Within GGA-PBEsol, a neutral Cu vacancy defect (Vac_Cu) in Mg5CuZn4 (P4/mmm) (40-atom cell) is found to have a density of states N(E) averaged over approximately E_F ± 0.4 eV of 0.306 states/eV per atom.

Sr at the La position (Sr_La) (site 2 of 2) in alpha-La2W2O9 (1 in 4) was studied in PBEsol+SOC, where its total spin magnetic moment of the cell equals 0.999 μ_B, its highest spin magnetic moment among all atomic sites equals 0.445 μ_B and its maximum absolute local orbital moment equals 0.001 μ_B.

Mo at the vanadium position (Mo_V) in Ti4VGe3 (C2/c) (1 in 4) was studied in r²SCAN+rVV10, where its density of states N(E) averaged over approximately E_F ± 0.4 eV equals 0.750 states/eV per atom.

Within PET-MAD-S 1.6 (machine-learned potential), BeZnSi2As4 (I-4) is found to have a C44 of 66.27 GPa, a max. Γ phonon freq. (computed cell) of 517.0 cm-1, a Hill-averaged Poisson ratio of 0.216, a longitudinal wave speed c_L in a polycrystal of 5.677 km s⁻¹, a transverse elastic wave velocity in the polycrystal of 3.417 km s⁻¹ and a Θ_D (elastic) of 412.9 K.